First-principles data

When Sn substituting for Ge in Pt7AlGe2 in I4/mmm (1 in 6) is calculated with r2SCAN, the substitution energy is 0.2 eV. When hexagonal Ir3YB2 in P6/mmm, no. 191 is calculated with r2SCAN, the density of states within about 0.4 eV of the Fermi level is 0.322 states/eV per atom, the shear modulus (Hill average) is 139.6 GPa, the Young's modulus (Hill average) is 355.8 GPa, the elastic constant C11 is 484.5 GPa, the elastic constant C12 is 134.9 GPa and the elastic constant C13 is 193.5 GPa. When the tetragonal PtZr4Si (101) surface in P4/mcc, no. 124 (8.3 Å film) is calculated with r²SCAN+SOC, the surface energy is 1.9 J/m2. We ran HSE06 on monoclinic Al4Ni2PtIr in Cm, no. 8 and found that its density of states within about 0.4 eV of the Fermi level is 0.305 states/eV per atom.